First-principles data

Task: estimate the LDA result for tetragonal cobalt palladium silicide (Co2PdSi2) [No. 127].
Answer: electronic DOS in a window of about ±0.2 eV centered on the Fermi energy 0.549 states/eV per atom